Simulation summary

## monoclinic TlH2PO3Se in Cm, monoclinic
r²SCAN results
electron effective mass for density of states calculations: 1.1 m_0
conduction-band effective DOS at room temperature: 2.8e+19 cm⁻³
energy separation between the two lowest conduction bands: 1.26 eV
effective mass of holes: 1.2 m_0
m_h* (DOS): 3.7 m_0
N_v at room temperature: 1.8e+20 cm⁻³